Calculations on a sheet of GeBi2Te4 with r²SCAN yield a theoretical band gap of 0.65 eV.
Calculations on HfTiNb2C2N2 (P3m1) (2 + 2 superlattice) with AM05 yield a theoretical band gap of 0.00 eV.
Calculations on a sheet of MoS2 (2L, θ = 180°, S atop Mo) with LDA yield a theoretical band gap of 1.20 eV.
Calculations on ordered In0.5Al0.25Ga0.25N (#6) ((1,1) superlattice) with HSE06@PBE yield a theoretical band gap of 2.01 eV.
Calculations on ordered WHf0.5Ti0.5O4 (#47) ((1,1) superlattice) with r²SCAN yield a theoretical band gap of 0.00 eV.
With HSE03, we obtain for a sheet of SbNbC2 a theoretical band gap of 1.02 eV.
Calculations on ordered CoPdSi1.5Ge0.5 (#6) with WC yield a theoretical band gap of 0.00 eV.
With GGA-PBE, we obtain for a sheet of WSTe (double layer, 180° relative rotation, S facing a hollow of the other layer) a theoretical band gap of 0.00 eV.